DFT results

Si–Ge bond cleavage in SiH2(GeH3)-GeH3 (a cluster model of SiGe) by HCl in aqueous solution, extra explicit H2O: 3, etchant: 1 mol/L, preassociated, pathway: direct, no adduct | r2SCAN-D4/SMD//B3LYP-D4 (remark: this method missed its lab check; no saddle was found, so a constrained structure stands in for it) | Gibbs energy of the first transition state relative to the separated reactants (Si-Cl forms and Si-Ge breaks, 25 °C) 118.8 kJ/mol
HF2⁻ attack on a GeH3-SnH3 cluster representing GeSn with Ge–Sn bond rupture in aqueous medium, direct reaction in 1 M etchant without forming an adduct, 3 extra explicit solvent waters | LC-ωPBE-D3(BJ)/SMD//B3LYP-D4 (remark: this method missed its lab check; no saddle was found, so a constrained structure stands in for it) | Gibbs energy of the first transition state relative to the separated reactants (Ge-F forms and Ge-Sn breaks, 25 °C) 141.7 kJ/mol | Gibbs energy of the second transition state relative to the separated reactants (Ge-O forms, 25 °C) 141.5 kJ/mol
the aqueous cleavage of the Ge-Ge bond of GeH(GeH3)F-GeH3 (a cluster model of germanium) by HF, 3 further explicit waters, etchant at 1 mol/L, associative path | ωB97M-V/C-PCM//B3LYP-D4 (remark: this method missed its lab check; in ωB97M-V/SMD it lies below a neighboring minimum, so is no barrier from that side) | Gibbs energy of the first transition state relative to the separated reactants (Ge-F forms and 2 H transfers, 25 °C) 52.2 kJ/mol | Gibbs energy of the second transition state relative to the separated reactants (Ge-Ge breaks, 25 °C) 162.0 kJ/mol | Gibbs energy of the third transition state relative to the separated reactants (2 H transfers, 25 °C) 162.9 kJ/mol
Si–O bond-breaking reaction in H2SO4-assisted aqueous hydrolysis of a low-k organosilicate, modeled by the Si(OSiH3)2(CH3)-OSiH3 cluster, 3 additional explicit water molecules, 1 M preassociated etchant, associative pathway | LC-ωPBE-D3(BJ)/SMD//B3LYP-D4 (remark: this method missed its lab check; in ωB97M-V/SMD it lies below a neighboring minimum, so is no barrier from that side) | Gibbs energy of the first transition state relative to the separated reactants (Si-O forms and 2 H transfers, 25 °C) 76.6 kJ/mol